A single tin impurity atom in Ti3P-type Ta3Si was studied in r²SCAN, where its enthalpy of solution of Sn substituting for Si equals 0.70 eV, its enthalpy of solution of Sn substituting for Si at the solubility limit equals 1.06 eV, its ΔV per Sn-for-Si substitution equals 9.6 Å³ and its Sn–vacancy binding energy for Sn on the Si site equals 0.16 eV.

A dilute Sn solute in CoOs3Si4 (Im-3m) was studied in r²SCAN, where its enthalpy of solution of Sn substituting for Si equals 1.77 eV, its enthalpy of solution of Sn substituting for Si at the solubility limit equals 1.77 eV and its ΔV per Sn-for-Si substitution equals 9.2 Å³.